DFT results

compound, system, theory, remark, surface density of contacts between the film's Al and the electrode's W [per nm²], shortest Al(film)–W(electrode) distance [Å], "average Al–W contact length (Al in the film, W in the electrode) [Å]"
wurtzite Al₀.₈₆B₀.₁₄N(0001) capacitor with shorted WSi₂(110) electrodes, "8 cation planes thick, ordered alloy with zigzag chains of the rarer cation, tetragonal WSi2 strained to fit the film, single domain, at the interface that the polarization points toward", r2SCAN+rVV10, not checked against measurements; an interface reacted, 9.0, 2.64, 2.86